## Cd7ZnSeTe7 (R3m), neutral Te vacancy (site 6 of 7), 48-atom cell, from the pure elements
rev-vdW-DF2 results
remark: doubtful: it includes the strain energy of another functional's geometry
formation energy: 2.13 eV

## La₃FeC₃ (Cmcm, #63), (001)-oriented surface, 5.4 Å film
DFT-HSE06 results
calculated band gap: 0.00 eV

## Sc₂CrPt₉ (P4/mmm, #123)
PBEsol+DMFT results
largest lasting moment of a d shell in the paramagnet: 3.779 μB
largest instantaneous moment of a d shell: 3.970 μB

## MgZn₅SSe₅ (Cm, #8), neutral vacant Se site (VSe) (site 2 of 5), 36-atom cell
DFT-r2SCAN results
mean outward shift of the defect site's first shell of neighbours: -0.310 Å
largest shift of a host atom: 0.695 Å

## Ta₂Ti₃C₅ (R3̄m, #166), neutral vacant C site (VC) (next to 3 Ta and 3 Ti), 40-atom cell, from the pure elements
PET-MAD-S 1.6 (machine-learned potential) results
formation energy: 1.08 eV

## Ir₂Si (Pnma, #62), Si-site Ga (GaSi), 1 in 8
PET-MAD-S 1.6 (machine-learned potential) results
substitution energy: 0.77 eV

## Mg₂Ru₂Sn, thin film exposing the (100) face, about 10 Å thick (on the ordered crystal's own axes), with Cd for the outermost Mg
DFT-HSE06 results
spin polarisation near the Fermi level: -15.15 %
largest spin moment on one atom: 0.817 μB

## RhPt₂Zn (R3̄m, #166)
r2SCAN+D3(BJ) results
remark: doubtful: it includes the strain energy of another functional's geometry
formation energy: -0.23 eV per atom

## osmium disilicide (Cmce, #64), (001)-oriented surface, 10.3 Å film
DFT-PBEsol results
surface energy: 2.26 J/m²

## KNaC₂ (Pnma, #62), (010)-oriented surface, 13.6 Å film
DFT-HSE06 results
surface energy: 0.43 J/m²

## ScSeS (C2/m), (110) surface, 14.5 Å film
vdW-DF3-opt2 results
remark: doubtful: it includes the strain energy of another functional's geometry
surface energy: 0.89 J/m²

## HfGa2-type TiAl₂, Al-site Au (AuAl) (next to 8 Al and 4 Ti), 1 in 16
rev-vdW-DF2 results
density of states within about 0.4 eV of the Fermi level: 0.465 states/eV per atom

## ThRh2B2C (I4/mmm), Ga substituting for B, 1 in 10
HSE12s results
density of states within about 0.4 eV of the Fermi level: 0.157 states/eV per atom

## ScTi₂Ru₃ (P4/mmm, #123), (101)-oriented surface, 11.7 Å film
HISS results
density of states within about 0.2 eV of the Fermi level: 0.290 states/eV per atom

## Ti₂Nb₅Mo (I4/mmm, #139), (100)-oriented surface, 11.4 Å film
DFT-r2SCAN results
surface energy: 2.17 J/m²

## YIr4B4 (P42/n)
DFT-r2SCAN results
density of states within about 0.4 eV of the Fermi level: 0.286 states/eV per atom